Task: estimate the r²SCAN+DMFT at 600 K with a fixed double counting result for Ga4Co5Mn (R-3m, no. 166) (double counting: fixed, bands: r2scan, kelvin: 600) (remark: sensitive to the assumed scattering).
Answer: DMFT power factor in the paramagnetic state at 600 K 1.2 μW/(cm K²)

Q: What does AMSET without the carriers' screening of phonons (r²SCAN's bands fitted to HSE06's, with spin-orbit coupling) give for ordered ZnSe0.25S0.75 (R3m, no. 160)?
A: The fraction of electron scattering due to polar phonons in the pure crystal at 900 K is 95 %, the best-to-worst-axis S²σ ratio at 900 K from AMSET, at the electron concentration that maximizes the best-axis S²σ is 1.0, the AMSET-calculated best-axis power factor (PF) at 900 K, maximized over electron concentration is 4.6 μW/(cm K²), the electrical conductivity at an electron concentration of 10¹⁹ cm⁻³ and 900 K (AMSET) is 70 S/cm and the AMSET-calculated mobility at 900 K for an electron concentration of 10¹⁹ cm⁻³ is 43 cm²/Vs.

Q: What does r²SCAN give for ordered ZnSe0.2S0.8 (I-4m2, no. 119)?
A: The ΔE_f is -0.95 eV atom⁻¹.

Task: estimate the HSEsol result for V2ZrO6 (Cm, no. 8) (remark: the magnetic order is undecided).
Answer: magnetic moment per atom 0.22 Bohr magnetons per atom

Q: What does r²SCAN give for Ag2Ba2Te3 (C2/m, no. 12)?
A: The magnetic moment per atom is 0.00 Bohr magnetons per atom.

Task: estimate the Boltzmann equation in r²SCAN, with S's mass set to 88.9 result for YHS (P-6m2) (temperature: 300, mass of: S, mass: 88.9).
Answer: relative coherence contribution to the lattice thermal conductivity at room temperature (BTE, r2SCAN, one element's mass changed) 0.00 %, r2SCAN BTE 4ph share of heat-carrying phonon scattering at room temperature with mass substitution on one element 15.0 %, phonon mean free path at 50% cumulative lattice thermal conductivity at room temperature (BTE, r2SCAN, one element's mass changed) 56.2 nm, r2SCAN phonon thermal conductivity in the a direction at room temperature from Boltzmann transport theory with one element's mass artificially altered 27.96 W m⁻¹ K⁻¹, r2SCAN lattice thermal conductivity κ_lat in the b direction at room temperature from the Boltzmann transport equation with one element's mass altered 27.96 W m⁻¹ K⁻¹ and κ_L along c at room temperature (r2SCAN BTE, mass of one atomic species changed) 28.81 W m⁻¹ K⁻¹

Task: estimate the r²SCAN result for Mo2Zr2C3 (R-3m, no. 166).
Answer: magnetic moment per atom 0.00 Bohr magnetons per atom

Q: What does r²SCAN give for LiGe2N3 (Cmc21, no. 36)?
A: The magnetic moment per atom is 0.00 Bohr magnetons per atom.